r2SCAN+U+V (U and V by linear response) predicts that the copper nickel fluoride CuNiF6 (#148) (element: Ni) has a largest moment of an atom by r2SCAN+U+V of 1.24 μB.